Computed values

Q: What does HISS give for a substitutional selenium atom (Se<sub>C</sub>) in C (carbon) (Fd-3m, No. 227) (net magnetization 1 μB (q = +1), 0 μB (q = 0)) (remark: such barriers missed their lab check, and real ones can be far lower)?
A: The ΔE<sub>b</sub> for e⁻ capture (Marcus), initial charge state +1 is 0.65 eV.